Computed values

When Si(110) grown on Zn2V2O7(021) is calculated with r2SCAN+rVV10, the work of separation is 1.96 J m-2, the minimum distance across the interface d_min is 1.68 angstrom and the interface dipole potential step ΔV is -0.80 eV. We ran r2SCAN+rVV10 on CuZn(110) on top of ZrO2(111) (baddeleyite type) and found that its metal–substrate distance is 1.93 angstrom. When Pm-3m BaZrO3(100) on Pnma MoO3(100) is calculated with r2SCAN+rVV10, the work of separation is 0.47 J m-2, the minimum distance across the interface d_min is 2.44 angstrom and the interface dipole potential step ΔV is -1.05 eV. When Nb(110) on top of ζ-Fe2N-type W2C(111) is calculated with r2SCAN+rVV10, the metal–substrate distance is 1.71 angstrom. We ran r²SCAN on crystalline Mo3VN4 on amorphous Al2O3 (remark: a learned potential made the glass) and found that its separated-electrode WF is 3.562 eV and its work of adhesion Wad for rigid separation is 1.597 J m-2. When AlInP2(100) [zincblende (110)]/CdBr2(0001) [4H polytype] is calculated with r2SCAN+rVV10 with HSE06 band edges, the valence band step from CdBr2 to AlInP2 is 2.18 eV and the conduction band step from CdBr2 to AlInP2 is 0.48 eV. When a β-Al1.5In0.25Ga0.25O3/β-AlInxGa1−xO3 (x = 0.5) heterostructure (substrate: β-Ga2O3(010)) is calculated with a dielectric-dependent hybrid + spin-orbit coupling (remark: this method failed a lab check: barrier for holes), the valence band step from β-AlIn0.5Ga0.5O3 to β-Al1.5In0.25Ga0.25O3 is -0.127 eV. When Co(0001) on Al-ended Ti2AlN(0001) (211 MAX structure) is calculated with r2SCAN+rVV10 (remark: this method failed its lab check), the work of separation is 3.93 J m-2, the Wad (capped at 2γ_metal) is 3.93 J m-2 and the wetting angle θ is 57 °. When the CaCo/SiO2 interface is calculated with r2SCAN with HSE06 band edges (remark: a learned potential made the glass; doubtful), the Schottky barrier height for holes is 6.315 eV. We ran r2SCAN+rVV10 on SnCPH3O3 in bilayer form and found that its work of separation is 0.196 J m-2, its interfacial shear stiffness is 12.8 GPa/nm and its interlayer gap between outermost atomic planes is 0.839 angstrom. When a TaN/InAlAs2(001) Schottky junction is calculated with r2SCAN with HSE06 band edges (remark: this method failed a lab check: a barrier's change between two contacts on one III–V crystal; this method failed a lab check: a barrier's change between two nitrides or other such compounds on Si or Ge), the Schottky barrier height for electrons is 0.86 eV and the Schottky barrier height for holes is 0.50 eV. We ran r2SCAN+rVV10 with HSE06 band edges on LaGa2(0001) on monoclinic HfZrO4(001) [ferroelectric hafnia (100)] (remark: this method failed a lab check: a barrier's change between two metals on one substrate) and found that its Schottky barrier height for electrons is 1.04 eV and its Schottky barrier height for holes is 4.68 eV. When CaTi2O4(001) grown on BaSnO3(100) is calculated with r2SCAN+rVV10, the minimum distance across the interface d_min is 2.19 angstrom and the interface dipole potential step ΔV is -0.24 eV. We ran r²SCAN on Sb on c-BN(110) and found that its specific interface energy γi is 3.31 J m-2. We ran r2SCAN+rVV10 with HSE06 band edges on SrS2(100)/Ge2Sb2Te5(0001) and found that its valence band step from Ge2Sb2Te5 to SrS2 is -0.28 eV and its conduction band step from Ge2Sb2Te5 to SrS2 is 1.77 eV. We ran r2SCAN with HSE06 band edges on Y2C on β-Ga2O3(001) (remark: this method failed its lab check) and found that its Schottky barrier height for electrons is 0.22 eV and its Schottky barrier height for holes is 3.97 eV.